gaseous AlMe3(NHMe2) | PBE0-D3(BJ) | magnitude of the dipole moment: 4.81 D | HOMO level: -6.75 eV | computed HOMO-LUMO energy gap: 6.23 eV | ZPVE: 531.3 kJ mol⁻¹ | standard molar entropy S°_m(298 K): 454 J/(mol K) | harmonic frequency of the strongest IR band: 727 cm^-1
gaseous CoCp(CO)(PH3) | PBE0-D3(BJ) | magnitude of the dipole moment: 2.46 D | HOMO level: -5.40 eV | computed HOMO-LUMO energy gap: 4.64 eV | ZPVE: 319.3 kJ mol⁻¹ | standard molar entropy S°_m(298 K): 407 J/(mol K) | harmonic frequency of the strongest IR band: 2067 cm^-1
gaseous WCl(OH)5 | PBE0-D3(BJ) | magnitude of the dipole moment: 0.89 D | HOMO level: -8.56 eV | computed HOMO-LUMO energy gap: 5.46 eV | ZPVE: 185.1 kJ mol⁻¹ | standard molar entropy S°_m(298 K): 425 J/(mol K) | harmonic frequency of the strongest IR band: 658 cm^-1
gaseous InCl(OH)2, name: chlorodihydroxoindium | ωB97M-V without VV10//ωB97X-D3(BJ) | net dipole moment: 0.85 D